Calculated properties

* GaSb (F-43m), under uniaxial compression along [110], all other stress components relaxed: r²SCAN true compressive stress at 12% compression 13.7 GPa, true compressive stress at 14% compression 15.8 GPa, true compressive stress at 14.6% compression 16.0 GPa, true compressive stress at 16% compression 15.3 GPa
* AlCo (Pm-3m), under uniaxial compression along [111], all other stress components relaxed: GGA-PBEsol true compressive stress at 0.8% compression 3.00 GPa, true compressive stress at 2% compression 7.93 GPa, true compressive stress at 4% compression 17.4 GPa, true compressive stress at 6% compression 28.6 GPa, true compressive stress at 8% compression 41.9 GPa, true compressive stress at 10% compression 57.6 GPa
* WC (P-6m2), WC-type structure, in compression along [2-1-10], other stresses relaxed: RPBE true compressive stress at 12% compression 111.4 GPa, true compressive stress at 14% compression 139.1 GPa, true compressive stress at 16% compression 168.2 GPa, true compressive stress at 18% compression 192.0 GPa, true compressive stress at 20% compression 205.4 GPa